* GeS2 (Cmcm): DFT-r2SCAN bulk modulus K 55 GPa [lab value: GeS2 (amorphous): bulk modulus = 13.5 GPa]
* Mo<sub>7</sub>B<sub>2</sub> (#11): DFT-r2SCAN volume per atom 13 Å3/atom